Compound & Space group & Method & Result & expt. \\
\hline
Al2CuTi3 & P4/mmm & HSE06 & elastic constant C33 158.8 GPa; elastic constant C44 92.96 GPa; Poisson's ratio (Hill average) 0.312; longitudinal speed of sound in a polycrystal 6.457 km/s; transverse speed of sound in a polycrystal 3.373 km/s; elastic Debye temperature 451.6 K & - \\
Cu3MoTi4 & P4mm & HSE06 & elastic constant C33 190.7 GPa; elastic constant C44 68.46 GPa; Poisson's ratio (Hill average) 0.339; longitudinal speed of sound in a polycrystal 5.611 km/s; transverse speed of sound in a polycrystal 2.768 km/s; elastic Debye temperature 378.0 K & - \\
Mg2GeO4 & I-42m & PBEsol & elastic constant C33 82.02 GPa; elastic constant C44 42.90 GPa; Poisson's ratio (Hill average) 0.344; longitudinal speed of sound in a polycrystal 6.025 km/s; transverse speed of sound in a polycrystal 2.936 km/s; elastic Debye temperature 413.3 K & Mg2GeO4 (olivine structure, Pnma): longitudinal speed of sound 7.4 km/s (polycrystal, bulk density 3.97 g/cm3), transverse speed of sound 4.4 km/s (polycrystal, bulk density 4.028 g/cm3) \\
SnTlYI6 & P312 & BLYP & elastic constant C33 10.91 GPa; elastic constant C44 3.64 GPa; Poisson's ratio (Hill average) 0.334; longitudinal speed of sound in a polycrystal 1.920 km/s; transverse speed of sound in a polycrystal 0.958 km/s; elastic Debye temperature 85.88 K & - \\
Ca2Pd3Sn2 & R3m & PBEsol & elastic constant C33 102.5 GPa; elastic constant C44 34.17 GPa; Poisson's ratio (Hill average) 0.332; longitudinal speed of sound in a polycrystal 4.019 km/s; transverse speed of sound in a polycrystal 2.016 km/s; elastic Debye temperature 244.9 K & - \\
AlB2 & P6/mmm & PBEsol & elastic constant C33 393.5 GPa; Poisson's ratio (Hill average) 0.218; longitudinal speed of sound in a polycrystal 10.79 km/s; transverse speed of sound in a polycrystal 6.481 km/s; elastic Debye temperature 1046 K & - \\
GaCuCl4 & I-4 & PBEsol & elastic constant C33 21.41 GPa; elastic constant C44 10.49 GPa; Poisson's ratio (Hill average) 0.186; longitudinal speed of sound in a polycrystal 2.336 km/s; transverse speed of sound in a polycrystal 1.450 km/s; elastic Debye temperature 162.9 K & - \\
Si5CGe4 & I-4m2 & PBEsol & elastic constant C33 155.7 GPa; elastic constant C44 73.90 GPa; Poisson's ratio (Hill average) 0.243; Vickers hardness (empirical estimate) 8.757 GPa; longitudinal speed of sound in a polycrystal 6.577 km/s; transverse speed of sound in a polycrystal 3.831 km/s & - \\
NiZnMg2 & P4/mmm & PBEsol & elastic constant C33 87.66 GPa; elastic constant C44 75.46 GPa; Drude plasma energy (mean over directions) 6.733 eV; Drude plasma energy (in the basal plane) 6.827 eV; Drude plasma energy (along c) 6.541 eV; resistivity times mean free path, ρλ (mean over directions) 9.192 10⁻¹⁶ Ω m² & - \\
Ti5Ir & P4/mmm & PBEsol & elastic constant C33 162.5 GPa; elastic constant C44 85.01 GPa; Drude plasma energy (mean over directions) 4.390 eV; Drude plasma energy (in the basal plane) 5.065 eV; Drude plasma energy (along c) 2.551 eV; resistivity times mean free path, ρλ (mean over directions) 8.296 10⁻¹⁶ Ω m² & - \\
PtNbGe & P63mc & HSE06 & elastic constant C33 219.7 GPa; elastic constant C44 56.14 GPa; Poisson's ratio (Hill average) 0.363; longitudinal speed of sound in a polycrystal 4.631 km/s; transverse speed of sound in a polycrystal 2.147 km/s; elastic Debye temperature 285.8 K & - \\
TlCs4Cl5 & I4 & LDA & elastic constant C33 43.59 GPa; elastic constant C44 3.80 GPa; Poisson's ratio (Hill average) 0.320; longitudinal speed of sound in a polycrystal 2.735 km/s; transverse speed of sound in a polycrystal 1.407 km/s; elastic Debye temperature 140.9 K & - \\